Q: What does transition-state theory on HSE06-D3(BJ)//r2SCAN+rVV10 give for the reaction [C2H3O2]* + MoF6 → F* + [C2H3O2]MoF5* at a full inhibitor layer of acetic acid (bound by AcOH + OH* → C2H3O2* + H2O; 5.4 per nm²) on amorphous Al2O3 film surface with an areal OH density of 7.2/nm² (1.11 nm² surface unit cell, gas-phase pressure of 10 Pa) (remark: not checked against measurements; from a constrained structure, not a true saddle; one patch of a glass that a learned potential made; other bonds change too; the constraint may raise the top; the product can fall back, so it assumes a further step that takes 1 s; the reference layer relaxed to a lower form; the slab has a lower form; with estimated vibrations)?
A: The log10 of the net rate per site in s⁻¹, ignoring competing reactions (250 °C) is -27.5, the log10 of the net rate per site in s⁻¹, ignoring competing reactions (400 °C) is -24.6 and the log10 of the net rate per site in s⁻¹, ignoring competing reactions (550 °C) is -22.7.

Q: What does transition-state theory on rev-vdW-DF2//r2SCAN+rVV10 give for the reaction Hf(OiPr)4 → C12H27HfO4* + H* (by C-H scission; Hf(OiPr)4 = tetraisopropoxohafnium) on bare Cu(111) (1.48 nm² cell, gas at 10 Pa) (remark: this method missed its lab check on sticking probabilities; assumes that the H is carried off; with estimated vibrations)?
A: The log10 of the net rate per site in s⁻¹, ignoring competing reactions (150 °C) is 0.7, the log10 of the net rate per site in s⁻¹, ignoring competing reactions (250 °C) is 0.3, the log10 of the net rate per site in s⁻¹, ignoring competing reactions (350 °C) is -0.4 and the log10 of the net rate per site in s⁻¹, ignoring competing reactions (450 °C) is -0.9.